First-principles data

With HSE06, we obtain for the (Fe$_\text{Ga}$ + F$_\text{i}$) complex in gallium(III) nitride (charge -1, spin 5/2, about Cs symmetry, nucleus: Ga with 4 N at 1.94 to 1.96 Å, 3.2 Å from the atom with the most spin, mean of 3 alike) (remark: the isotropic part lacks core polarization) a ⁶⁹Ga isotropic hyperfine coupling of 6.77 MHz and a ⁶⁹Ga anisotropic hyperfine parameter b (A∥ = a + 2b) of 0.90 MHz.